Simulation summary

1. Zn5TeSe4 (I-4m2), N on Te's site: HSE06 hybrid DFT acceptor ionization energy (0/−) 0.09 eV, (0/−) charge transition level below the CBM 1.98 eV
2. lithium orthoborate (P21/c), substitutional Si impurity at the B site (Si_B): r2SCAN with HSE06 band edges (+/−) charge transition level above the VBM 4.88 eV, (+/−) charge transition level below the CBM 2.38 eV